Simulation summary

Within PBE0-D3(BJ)/SMD//B3LYP-D4, the aq. reaction producing HCl + SiFCl(OH)2 from HF + SiCl2(OH)2 (pure water as a continuum only, non-dissociated solutes at 1 mol/L) (remark: checked against only a few measurements; the continuum hydrates HF too weakly) is found to have a Gibbs energy of reaction at 25 °C of -37.6 kJ/mol.
CH3COOH + Si(OH)3(OSi(OH)3) → Si(OH)3(OC(O)(CH3)) + Si(OH)4 (aqueous phase) (pure water as a continuum only, non-dissociated solutes at 1 mol/L) was studied in DLPNO-CCSD(T)/CBS//B3LYP-D4 plus ωB97M-V/SMD solvation (remark: checked against only a few measurements), where its Gibbs energy of reaction at 25 °C equals 24.3 kJ/mol.
Within DLPNO-CCSD(T)/CBS//B3LYP-D4 plus ωB97M-V/SMD solvation, the aqueous reaction H2O + [Si(OH)(BH3)(SiH3)2]⁻ → [Si(OH)2(BH3)(SiH3)]⁻ + SiH4 (pure water as a continuum only, non-dissociated solutes at 1 mol/L) (remark: checked against only a few measurements) is found to have a Gibbs energy of reaction at 25 °C of -95.8 kJ/mol.
the aq. reaction producing SiH3(OH) + GeFCl(OH)2 from HCl + GeF(OH)2(OSiH3) (pure water as a continuum only, non-dissociated solutes at 1 mol/L) was studied in PBE0-D3(BJ)/SMD//B3LYP-D4 (remark: checked against only a few measurements), where its Gibbs energy of reaction at 25 °C equals -29.5 kJ/mol.
the aq. reaction producing CH3COOH + Si(OH)3(OCH3) from CH3C(O)OOH + Si(OH)3(CH3) (pure water as a continuum only, non-dissociated solutes at 1 mol/L) was studied in DLPNO-CCSD(T)/CBS//B3LYP-D4 plus ωB97M-V/SMD solvation (remark: checked against only a few measurements), where its Gibbs energy of reaction at 25 °C equals -336.8 kJ/mol.
the aqueous reaction H2O + Ga(OH)2(NHGa(OH)2(H2O))(H2O) → Ga(OH)2(NH2)(H2O) + Ga(OH)3(H2O) (undissociated molecules at 1 mol/L in pure water, no explicit solvent) was studied in r2SCAN-D4/SMD//B3LYP-D4 (remark: checked against only a few measurements), where its Gibbs energy of reaction at 25 °C equals -8.3 kJ/mol.
the reaction producing GaCl(OH)2(H2O) plus Zn(OH)2(H2O)2 from Zn(OH)(OGa(OH)2(H2O))(H2O)2 and HCl in aqueous medium (pure water as a continuum only, non-dissociated solutes at 1 mol/L) was studied in ωB97M-V/SMD//B3LYP-D4 (remark: checked against only a few measurements), where its Gibbs energy of reaction at 25 °C equals -0.3 kJ/mol and its electronic energy of reaction equals 23.0 kJ/mol.
the aqueous reaction HF + H14N6Si4 (SMILES N[Si]1(N)N[SiH2]N[SiH2]N[SiH2]N1) → SiF(NH2)2(NHSiH2NHSiH2NHSiH2NH2) (pure water as a continuum only, non-dissociated solutes at 1 mol/L) was studied in DLPNO-CCSD(T)/CBS//B3LYP-D4 plus ωB97M-V/SMD solvation (remark: checked against only a few measurements; the continuum hydrates HF too weakly), where its Gibbs energy of reaction at 25 °C equals -51.5 kJ/mol.
Within PBE0-D3(BJ)/SMD//B3LYP-D4, the aqueous reaction HF + [BF3(OH)]⁻ → [BF4]⁻ + H2O (undissociated molecules at 1 mol/L in pure water, no explicit solvent) (remark: ωB97M-V favors borates' fluorination far too much, to judge by measurements; the continuum hydrates HF too weakly) is found to have a Gibbs energy of reaction at 25 °C of -49.4 kJ/mol.
Within ωB97M-V/SMD//B3LYP-D4, the aq. reaction producing H2O + Ge(OH)3(OSiH3) from H2O2 + Ge(OH)3(SiH3) (pure water as a continuum only, non-dissociated solutes at 1 mol/L) (remark: checked against only a few measurements) is found to have a Gibbs energy of reaction at 25 °C of -444.8 kJ/mol and an electronic energy of reaction of -458.2 kJ/mol.
the aq. reaction producing ZrF4 + Zr(OH)4 from HF + Zr(OH)3(OZrF3) (pure water as a continuum only, non-dissociated solutes at 1 mol/L) was studied in DLPNO-CCSD(T)/CBS//B3LYP-D4 plus ωB97M-V/SMD solvation (remark: checked against only a few measurements; the continuum hydrates HF too weakly), where its Gibbs energy of reaction at 25 °C equals -24.2 kJ/mol.
Within ωB97M-V/C-PCM//B3LYP-D4, the aqueous reaction H2O2 + H16GeSi9 (SMILES [SiH2]1[SiH]2[SiH2][SiH]3[SiH2][SiH]1[SiH2][SiH]([SiH2]2)[GeH2]3) → H2O + H16GeOSi9 (SMILES [O]1[GeH2][SiH]2[SiH2][SiH]3[SiH2][SiH]1[SiH2][SiH]([SiH2]3)[SiH2]2) (pure water as a continuum only, non-dissociated solutes at 1 mol/L) (remark: checked against only a few measurements) is found to have a Gibbs energy of reaction at 25 °C of -390.8 kJ/mol.